Computed values

At the DFT (r2SCAN) level, tetragonal MoGeSi (P4/nmm, No. 129) shows a bulk elastic modulus of 194 GPa.
According to DFT (r2SCAN), K3I2Br (P-3m1) has a bulk elastic modulus of 13 GPa.